DFT results

Task: estimate the SCAN+rVV10 result for a sheet of ZrSe<sub>2</sub>Br<sub>2</sub> (space group No. 2) (1L) (remark: doubtful: it includes the strain energy of another functional's geometry).
Answer: formation energy per atom -1.34 eV per atom

Q: What does PBEsol give for La2Ag2O5 (space group C2/m)?
A: The formation energy per atom is -1.97 eV per atom.